[Al(SO₃)(H₂O)₅]+ (solvent: water), octahedral, singlet, ligand bound by 1 O; ligand, in any protonation state: sulfite by ωB97M-V/SMD//B3LYP-D4 with 12 explicit outer waters -> Σq_IAO(outer H2O) 0.50 e
[Cu(C₆H₁₅NO₃)(H₂O)]+ (solvent: water), roughly tetrahedral, singlet, ligand bound by 2 alcohol OH and 1 amine N, protonated at alcohol O and coordinated alcohol O ×2; ligand, in any protonation state: triethanolamine by ωB97M-V/SMD//B3LYP-D4 with 12 explicit outer waters -> Σq_IAO(outer H2O) 0.13 e
[Fe(HCO₃)(OH)(H₂O)₄]+ (solvent: water), octahedral, sextet, ligand bound by 1 O, protonated at O; ligand, in any protonation state: carbonate by ωB97M-V/SMD//B3LYP-D4 with 12 explicit outer waters -> Σq_IAO(outer H2O) 0.37 e
aqueous [Mo(NH3)(H2O)5]³⁺, octahedral, quartet by ωB97M-V/SMD//B3LYP-D4 with 12 explicit outer waters -> Σq_IAO(outer H2O) 0.84 e
aqueous [Ru(NO3)(OH)(H2O)4]⁺, octahedral, doublet, ligand bound by 1 O; ligand, in any protonation state: nitrate by ωB97M-V/SMD//B3LYP-D4 with 12 explicit outer waters -> Σq_IAO(outer H2O) 0.42 e
aqueous [Ta(O2)3(H2O)2]⁻, dodecahedral, singlet, ligand bound by 6 O; ligand, in any protonation state: peroxide by ωB97M-V/SMD//B3LYP-D4 with 12 explicit outer waters -> Σq_IAO(outer H2O) -0.15 e
[TaO(C₃H₇NO₂)(OH)₃(H₂O)] (solvent: water), octahedral, singlet, ligand bound by 1 carboxyl O, protonated at amine N; ligand, in any protonation state: L-alaninate by ωB97M-V/SMD//B3LYP-D4 with 12 explicit outer waters -> Σq_IAO(outer H2O) -0.01 e
FeCl₄²⁻ ion in water solution, tetrahedral, quintet by ωB97M-V/SMD//B3LYP-D4 with 12 explicit outer waters -> Σq_IAO(outer H2O) -0.46 e
aqueous [Zr(C2H2O3)(OH)2(H2O)3], pentagonal bipyramidal, singlet, ligand bound by 1 alcohol O and 1 carboxyl O; ligand, in any protonation state: glycolate by ωB97M-V/SMD//B3LYP-D4 with 12 explicit outer waters -> Σq_IAO(outer H2O) 0.06 e
monoanion [SbF₃(OH)]⁻ in water solution, seesaw, singlet by ωB97M-V/SMD//B3LYP-D4 with 12 explicit outer waters -> Σq_IAO(outer H2O) -0.26 e
[RuO(O₂)(OH)₂(H₂O)] (solvent: water), trigonal bipyramidal, triplet, ligand bound by 1 O; ligand, in any protonation state: peroxide by ωB97M-V/SMD//B3LYP-D4 with 12 explicit outer waters (remark: a ligand is largely a radical, so the oxidation state is only formal) -> Σq_IAO(outer H2O) 0.26 e
aqueous [Cd(NH2OH)(OH)(H2O)4]⁺, octahedral, singlet, ligand bound by 1 amine N, protonated at O on N; ligand, in any protonation state: hydroxylamine by ωB97M-V/SMD//B3LYP-D4 with 12 explicit outer waters -> Σq_IAO(outer H2O) 0.10 e
[Cd(C₂H₆O₇P₂)(H₂O)₄] (solvent: water), octahedral, singlet, ligand bound by 2 phosphoryl O, protonated at alcohol O and phosphoryl O ×2; ligand, in any protonation state: 1-hydroxyethane-1,1-diphosphonate by ωB97M-V/SMD//B3LYP-D4 with 12 explicit outer waters -> Σq_IAO(outer H2O) 0.14 e
[Cu(NH₃)₃(H₂O)₂]2+ in water, square pyramidal, doublet by ωB97M-V/SMD//B3LYP-D4 with 12 explicit outer waters -> Σq_IAO(outer H2O) 0.34 e
[Co(C₄H₄O₄)(H₂O)₅] (solvent: water), octahedral, quartet, ligand bound by 1 carboxyl O; ligand, in any protonation state: succinate by ωB97M-V/SMD//B3LYP-D4 with 12 explicit outer waters -> Σq_IAO(outer H2O) -0.04 e
CdF₄(H₂O)₂²⁻ ion in water solution, octahedral, singlet by ωB97M-V/SMD//B3LYP-D4 with 12 explicit outer waters -> Σq_IAO(outer H2O) -0.56 e